Crystal & System & Theory & Remark & Result \\
\hline
bare NiSi(010), in the setting Pnma, whose b is the shortest axis & surface Ni atom (bonded to 4 Si, and to I of the adsorbate; 0.2 Å above the adsorbate-free surface's top heavy atom; one of 2 alike) beside reacted HfI4 (split into HfI2 (on Ni and Si), I (on Ni) and I (on Si)), coverage 0.89 per nm² & r2SCAN ΔSCF on r2SCAN+rVV10 geometries & its lab check passed, but had no case like this; the thin slab distorts; the surface is metastable, as it has a lower form; its calibration, in a metal, may not carry over; other products may be lower & Ni 2p3/2 core-level binding energy relative to E_F (calibrated against one experimental peak) 852.90 eV \\
CH2OH(ads) on Ru(10-15) at a preadsorbed p-cymene coverage of 0.6 nm⁻² & 1.69 nm² cell, cymene: p-cymene & optB88-vdW//rev-vdW-DF2 & the same calculation in rev-vdW-DF2 missed its lab check on clean surfaces; the search may have missed a lower arrangement of the layer & formation energy taking CH4(g), H2O(g) and H2(g) as reference states 0.33 eV \\
α-quartz silicon dioxide & magnesium–sodium complex (Mg_Si–Na_i), in its lowest form at each charge & HSE06 & the supercell may bias an open shell's anisotropy; depends on the cell's size; not checked against measurements & ΔE^f (q = 0, hydrostatic, ΔV/V_0 = -1.5%) 113 meV; ΔE^f (q = 0, hydrostatic, ΔV/V_0 = +1.5%) -109 meV; change in defect formation energy at -2% biaxial strain in the (001) plane for charge state 0 335 meV; change in defect formation energy at +2% biaxial strain in the (001) plane for charge state 0 -323 meV; formation energy at -1% strain under [100] uniaxial stress relative to the unstrained crystal, charge state 0, energetically most favourable orientation 40 meV; formation energy at +1% strain under [100] uniaxial stress relative to the unstrained crystal, charge state 0, energetically most favourable orientation -137 meV \\
one Zr atom on free-standing monolayer 1H-MoSe2 with a vacancy of one Mo and three of its Se neighbours (cut from the upper face) & where it lands from above & r2SCAN+rVV10 & - & Q_B(Zr) 1.57 e; site-projected moment of Zr (Hirshfeld scheme) 0.00 μ_B; net spin moment 0.0 μ_B; nearest-neighbor Zr–Se distance 2.61 Å; nearest-neighbor Zr–Mo distance 2.88 Å \\